Calculated properties

[r2SCAN] In6ZnMg10 (space group P-31m, No. 162): ε″ (interband, 3 eV) = 6.7, ε″ (interband, 5 eV) = 1.3